Simulation summary

When the calcium rhodium copper germanide Ca$_2$Rh$_3$CuGe$_4$ (P$\bar{4}$m2) is calculated with r²SCAN, the average Ca Bader charge is 1.43 e, the average Rh Bader charge is -0.89 e, the average Cu Bader charge is -0.10 e and the average Ge Bader charge is -0.02 e.
When Ca$_2$CuNSe (P4/mmm) is calculated with r²SCAN, the average Ca Bader charge is 1.46 e, the average Cu Bader charge is 0.26 e, the average N Bader charge is -1.72 e and the average Se Bader charge is -1.47 e.